r2SCAN+rVV10 run on Cs2AcBiS4 (P2/m) finished: theoretical VBM–CBM gap = 2.15 eV
r2SCAN+rVV10 run on YbY2Se4 (Pnma) finished: theoretical VBM–CBM gap = 0.00 eV
DFT-HSE06 run on C6H4CuN4O2 (P21/c) finished: theoretical VBM–CBM gap = 3.20 eV
DFT-HSE06 run on ZnFeSiO4 (Cmcm) finished: theoretical VBM–CBM gap = 2.44 eV
DFT-HSE06 run on NbPt2Se3 (P21/m) finished: theoretical VBM–CBM gap = 0.00 eV
DFT-r2SCAN run on SrSn (Cmcm) finished: theoretical VBM–CBM gap = 0.00 eV
DFT-HSE06 run on MnPdCl6 (P-31m) finished: theoretical VBM–CBM gap = 1.83 eV
DFT-HSE06 run on K2OsO4 (C2/m) finished: theoretical VBM–CBM gap = 2.44 eV